Simulation summary

compound  space group  case  functional  remark  result
an SnS-type monolayer of SiGeSe2 (Si and Se above, Ge and Se below)  -  relaxed from a polar start  LDA  not checked against measurements; another form is lower than the polar one  lattice constant along the armchair direction 4.010 Å; lattice parameter (zigzag) 3.851 Å; distance between the top and bottom atomic planes 2.56 Å; armchair component of the polar cation displacement 0.270 Å; in-plane polarization P_2D 338 pC/m; electrostatic potential step ΔV (upper minus lower vacuum) -0.320 V
product complex of the vapor-phase ligand redistribution InH2Cl + AlH3 → InH3 + AlH2Cl  -  calculated as a singlet  ωB97X-D3(BJ)  -  In-Cl bond length (bond that breaks during the reaction) 4.09 Å; Mayer bond index of the In-Cl bond that the reaction cleaves 0.00; Al-H bond length (bond that breaks during the reaction) 3.72 Å; Mayer bond index of the Al-H bond that the reaction cleaves 0.00; r_In–H (bond formed during the reaction) 1.70 Å; MBO(In–H) for the bond formed during the reaction 0.96
O interstitial near the o-Hf0.5Zr0.5O2(100)/a-SiO2 interface  -  1.3 Å deep in a-SiO2 from interface 1, 1 O + 1 Si bonded in charge state 0, 1 Hf + 1 Si bonded in charge state -2  HSE  one site in one model; shallow levels aren't counted  stable charge state with the Fermi level at the VBM of orthorhombic Hf0.5Zr0.5O2 0.00 e; thermodynamically stable charge state at E_F = E_CBM of orthorhombic Hf0.5Zr0.5O2 -2 e
IrO2  P42/mnm  N at a vacancy trap on the Ir sublattice, 1 O neighboring N, with off-lattice displacement of host O  PBEsol on rescaled r2SCAN geometries  not checked against measurements  binding energy of interstitial nitrogen to the vacancy excluding ZPE (positive for attraction) 2.66 eV; trapping energy of interstitial nitrogen at the vacancy (positive if trapping is favourable, including r2SCAN zero-point energy) 2.64 eV
bare Ru(10-10) surface  -  ordered monolayer of the carboxylic acid C13H26O2 (R-COOH → RCOO* + ½ H2, R = dodecyl), 4.36 molecules/nm², 1 per cell  rev-vdW-DF2  not checked against measurements  ΔE_rxn per molecule (vs uncoated surface + gas, negative if favourable) -2.79 eV; area-normalised energy of reaction between the uncoated substrate and the vapour (negative when exothermic) -12.2 eV/nm²; substrate work function before coating 5.04 eV
amorphous indium gallium zinc oxide with an atomic ratio of In:Ga:Zn = 2:1:3  -  O atom (bonded to 2 In and 1 Zn; 2.68 Å from the defect) at an O vacancy (charge +2; the missing O was bonded to 3 In and 1 Zn; nearest metals In at 2.1 Å, In at 2.4 Å, In at 2.7 Å, Zn at 2.8 Å and Zn at 3.4 Å)  LAK on r2SCAN geometries  such values missed their lab check; a learned potential made the glass; includes a lasting rearrangement of the glass  electric quadrupole coupling constant C_Q of the O-17 nucleus 4.55 MHz
the first transition state in the aqueous cleavage of the Ga-N bond of Ga(OH)F(H2O)-NHGa(OH)2(H2O) (a cluster model of GaN) by F⁻  -  3 further explicit waters, etchant at 1 mol/L, a path on which the metal first binds the new group; at this point: Ga-F forms  B3LYP-D4/C-PCM  -  Ga–N distance to the leaving group 1.972 Å; imaginary-mode frequency ν_i (magnitude) 88 cm-1; r(Ga–F, forming) 2.617 Å; angle between the forming bond and the leaving-group bond 78 deg
bare Co(0001)  -  surface Co atom (bonded to 9 Co, and to N of the adsorbate; 0.1 Å above the adsorbate-free surface's top heavy atom; one of 3 alike) beside the adsorbed product of the step NMe2* → NMe* + CH3* (earlier: NMe2 is adsorbed alone), coverage 1.19 per nm²  RPBE ΔSCF on r2SCAN+rVV10 geometries  its lab check passed, but had no case like this; its calibration, in a metal, may not carry over; the product may have lower forms; about the mean of a spin-split line  Co 2p3/2 core-level binding energy (CLBE, Fermi-level reference, aligned to one measured peak) 778.26 eV
AlI3* → AlI2* + I* on Al/Cu-terminated θ-CuAl2(101)  -  -  rev-vdW-DF2  this method missed its lab check  E_TS − E_IS, with the adsorbed reactant as initial state 0.01 eV; E_TS relative to the gas-phase reactant -1.93 eV
Si  -  W at a substitutional site (W_Si), defect charge -1, total spin 1/2, point symmetry close to D2d  r2SCAN on HSE06 geometries  -  spin population summed over all Si atoms 0.09 electrons; spin population summed over all W atoms 0.91 electrons
rutile GeO2  -  Al-Al pair (Al_Ge–Al_Ge), charge 0, spin 1, about Cs symmetry, nucleus: Ge with 6 O at 1.83 to 1.97 Å, 1.97 Å from the atom with the most spin  HSE  -  ⁷³Ge NQCC (eQV_zz/h) 20.6 MHz; asymmetry parameter of the electric-field-gradient (EFG) tensor 0.03; Voronoi atomic spin population ρ -0.008 electrons; s-projected spin magnetization within the atom's PAW sphere -0.003 electrons; PAW-sphere p spin population of the atom -0.007 electrons; d contribution to the site's PAW-sphere spin magnetisation -0.002 electrons
cyclo[CH2CH2CH2CHCH] adsorbed on Pt(111)  -  -  optB88-vdW//rev-vdW-DF2  the same calculation in rev-vdW-DF2 missed its lab check on binding energies  adsorption free energy in the harmonic approximation at 200 °C and 10 Pa -0.31 eV; adsorption free energy in the harmonic approximation at 300 °C and 10 Pa -0.03 eV; adsorption free energy in the harmonic approximation at 400 °C and 10 Pa 0.25 eV
near-interface carbon interstitial in SiO2/4H-SiC(1-100)  -  5.1 Å deep in a-SiO2 from interface 2, coordination 1 O + 1 Si (q = +2), 1 O + 2 Si (q = -2)  TASK  one site in one model; includes a wider rearrangement of the stack; the defect moves or rebonds away from this site; not converged with the cell's size; the same calculation in HSE06 missed its lab check  +2/0 CTL referenced to the 4H-SiC VBM 0.93 eV
TaBr4F + HF → TaBr3F2 + HBr (gas-phase protonolysis)  -  -  transition-state theory with Eckart tunneling on CCSD(T)//ωB97X-D3(BJ)  the same calculation in ωB97M-V missed its lab check on rates; its basis overbinds saddles with such heavy atoms, so the barrier is probably too low  base-10 logarithm of the limiting high-pressure rate constant k_∞ in cm³ molecule⁻¹ s⁻¹ at 100 °C -13.2; base-10 logarithm of the limiting high-pressure rate constant k_∞ in cm³ molecule⁻¹ s⁻¹ at 200 °C -13.1; base-10 logarithm of the limiting high-pressure rate constant k_∞ in cm³ molecule⁻¹ s⁻¹ at 300 °C -13.1; base-10 logarithm of the limiting high-pressure rate constant k_∞ in cm³ molecule⁻¹ s⁻¹ at 400 °C -13.0
amorphous In-Ga-O with In:Ga = 1:1  -  O atom (bonded to 1 In and 2 Ga; 3.78 Å from the defect) at interstitial H (charge -1; as H on metal; nearest metals In at 1.8 Å, In at 2.1 Å, Ga at 2.7 Å, In at 3.2 Å and Ga at 3.4 Å)  LAK on r2SCAN geometries  such values missed their lab check; a learned potential made the glass; usually not the lowest form at this charge; includes a lasting rearrangement of the glass  electric quadrupole coupling constant C_Q of the O-17 nucleus 5.06 MHz
gaseous HfCl2(NH3)  -  name: amminedichlorohafnium  ωB97M-V//ωB97X-D3(BJ)  not checked against measurements; spin-contaminated  adiabatic EA (anion relaxes to weakly associated fragments) 0.68 eV; VDE of the anionic complex of weakly interacting fragments 1.55 eV
rutile (TiO2)  -  Ti-site Re (Re_Ti), total magnetization (μB): 3 for q = 0, 4 for q = -1  HISS  the spin is unsure; depends on the cell's size; from an extrapolated curve; such values missed their lab check  E(q = -1, R_eq of q = 0) − E(q = -1, R_eq of q = -1) 1.05 eV; S_HR in charge state -1, from the geometry of charge state 0 16
aqueous-phase [Sn(H2PO4)2(OH)2(H2O)2]  -  octahedral, singlet, ligand bound by 2 phosphoryl O, protonated at phosphoryl O ×4; ligand, in any protonation state: phosphate  ωB97M-V/SMD//B3LYP-D4 with 12 explicit outer waters  -  total outer-water charge (IAO) 0.23 e
AlN  -  Al-site W (W_Al), q = +2, 1 unpaired spin  r²SCAN  -  W–N interatomic distance (2 closest N neighbours) 1.91 Å; separation between tungsten and its 3rd closest neighbouring nitrogen atom 1.95 Å; W–N distance (4th nearest N atom) 1.97 Å
amorphous SiOCN network in which 11% of the atoms are hydrogen (simulation cell Si40O40N18C10H14)  -  reaction Si-O + HBr → Si-Br + H-O of one molecule with one Si-O bond, single reaction site picked for a low TS: breaking bond 1.63 Å, first shell of attacked Si 4 O, first shell of leaving O 2 Si, angle at leaving atom 156°  PBE0-D3(BJ) on r2SCAN+rVV10 geometries  barely checked against measurements; the glass is a bond-switching model; probably about 0.2 eV too low, to judge by coupled cluster on molecules  transition state energy E_TS (referenced to the free gas and pristine glass) 0.45 eV; E_act with respect to the molecule's most favorable state next to the bond 1.09 eV
α-cristobalite SiO2(101) with a single-silanol density of 4.9 nm⁻²  -  band of the O-C stretch of CH bonded to two C and O (mixed with the Si-O stretch of OH bonded to Si; the lower in wavenumber of 2 such; one mode per cell) at the reacting site after the step O-SiMe3* + [AlMe2(OiPr)]2 → O-Al2Me3(OiPr)2* + SiMe4 (earlier: SiMe3(NMe2) binds at O-H and loses NMe2 as HNMe2), computational cell 1.6 nm² in area  rev-vdW-DF2  not checked against measurements; the product may have lower forms  IR intensity per cell from the dynamic dipole normal to the surface 1.3 km/mol
SiH3CH3 adsorbed on Si-terminated CoSi2(111) precovered with 4.0 (Cp) per nm²  -  1.49 nm² cell  optB88-vdW//rev-vdW-DF2  the same calculation in rev-vdW-DF2 missed its lab check on clean surfaces; the layer has a lower arrangement that the search missed; the clean surface's cell may differ in width  ΔΔE_ads vs. clean surface (positive = weaker binding) -0.12 eV
interstitial O in amorphous InGaZnO4 of low density (5.53 g/cm³)  -  at a site where it rests at charge 0 as a peroxide ion, with O bonded to In at 2.29 Å, In at 2.29 Å, and O bonded to In at 2.12 Å, In at 2.22 Å, In at 2.31 Å  HSE  a learned potential made the glass; not checked against measurements, and a related check on crystals missed; a single hole may be bound too weakly; one site in one model; a lower form exists  transition level ε(-1/-2) measured down from the CBM 1.42 eV; transition level ε(-1/-2) measured from the VBM 0.96 eV
Rh(CO)* → Rh* + CO* on the Rh(100) surface  -  -  rev-vdW-DF2  -  Rh-C bond length in the transition state (breaking bond) 2.56 Å; transition-state imaginary-mode wavenumber with immobile slab atoms, sign dropped 98 cm-1; net atomic Bader charges summed over the adsorbate in the transition state -0.16 e; ZPE correction to E_a,fwd 0.00 eV
second transition state for NH3-assisted hydrolysis of the Si–N bond in the silicon nitride cluster model Si(NH2)(OH)2-N(SiH3)2 in aqueous solution  -  3 further explicit waters, etchant at 1 mol/L, associative path; at this point: H transfer  B3LYP-D4/C-PCM  -  Si–N distance to the leaving group 1.766 Å; imaginary-mode frequency ν_i (magnitude) 808 cm-1
wet-etch step cleaving the Ge-H bond of GeH2(GeH3)-H (Ge cluster model) with OH⁻ and N(CH3)4⁺ in water  -  3 additional explicit water molecules, 1 M preassociated etchant, direct pathway without adduct formation  ωB97M-V/SMD//B3LYP-D4  this method missed its lab check; no saddle was found, so a constrained structure stands in for it  ΔG(TS1) vs. separated reactants (Ge-O forms, Ge-H breaks, 25 °C) 111.0 kJ/mol
amorphous indium gallium zinc oxide with an atomic ratio of In:Ga:Zn = 3:1:1  -  H atom (neighbours In at 1.83 Å (which has 4 O), In at 2.09 Å (4 O); nearest O at 2.42 and 2.53 Å) at an O vacancy holding one H (charge +1; as H on metal; the missing O was bonded to 3 In and 1 Zn; nearest metals In at 2.1 Å, In at 2.2 Å, Zn at 2.2 Å, In at 2.4 Å and Ga at 2.9 Å)  r²SCAN  such values missed their lab check, which had only other elements; a learned potential made the glass  C_Q(²H) 0.040 MHz; EFG tensor asymmetry 0.44
acid-mediated hydrolysis of the silicon–bromine bond by aqueous H3O⁺ on a halogen-etched silicon surface modeled as a Si(SiH3)3–Br cluster  -  cluster-continuum, 1 added explicit waters, etchant at 1 M, addition–elimination via an adduct  ωB97M-V/SMD//B3LYP-D4  this method missed its lab check; rough, as its top isn't a saddle; with so few waters the barrier may be far off  Gibbs free energy barrier at 25 °C (largest rise from the reactants or any preceding minimum) 116.0 kJ/mol; log₁₀(k_TST/s⁻¹) per bond (25 °C, [etchant] = 1 M) -7.5; log_10 of the per-bond second-order Eyring rate constant (M⁻¹ s⁻¹) at 25 °C in the dilute limit -7.5
Ta2O5 in non-crystalline form  -  reaction Ta-O + H2S → Ta-SH + H-O of one molecule with one Ta-O bond, lowest among the bonds of this kind examined  PBE0-D3(BJ) on r2SCAN+rVV10 geometries  barely checked against measurements; a learned potential made the glass; probably about 0.2 eV too low, to judge by coupled cluster on molecules; the search is unsure in glasses with a metal; not counting bonds whose product is barely a minimum; the attacked bond doesn't fully break; a higher saddle may lie on the way  transition state energy E_TS (referenced to the free gas and pristine glass) 0.69 eV
reaction MoH2Cp2(g) + 10 O2(g) → Mo(s) + 10 CO2(g) + 6 H2(g)  -  -  r2SCAN+rVV10//rev-vdW-DF2  this method missed its lab check, putting depositions too far uphill  reaction energy from total electronic energies -39.61 eV; reaction free energy at 200 °C with each gas at 1 bar -42.85 eV; reaction free energy at 300 °C with each gas at 1 bar -43.41 eV; reaction free energy at 400 °C with each gas at 1 bar -43.98 eV
gas-phase protolysis Pt(CH3)2(cod) + H2O2 → Pt(CH3)(OOH)(cod) + CH4  -  cod: 1,5-cyclooctadiene  transition-state theory with Eckart tunneling on ωB97M-V//ωB97X-D3(BJ)  this method missed its lab check on rates  base-10 logarithm of the limiting high-pressure rate constant k_∞ in cm³ molecule⁻¹ s⁻¹ at 100 °C -29.7; base-10 logarithm of the limiting high-pressure rate constant k_∞ in cm³ molecule⁻¹ s⁻¹ at 200 °C -26.6; base-10 logarithm of the limiting high-pressure rate constant k_∞ in cm³ molecule⁻¹ s⁻¹ at 300 °C -24.5; base-10 logarithm of the limiting high-pressure rate constant k_∞ in cm³ molecule⁻¹ s⁻¹ at 400 °C -23.0
bare Ag(111)  -  ordered monolayer of the thiol C6HF5S (R-SH → RS* + ½ H2, R = pentafluorophenyl), 2.78 molecules per nm², 1 per cell  optB88-vdW on rev-vdW-DF2 geometries  not checked against measurements; without the metal adatoms that real thiolates bind  ΔE_rxn per molecule (vs uncoated surface + gas, negative if favourable) -1.21 eV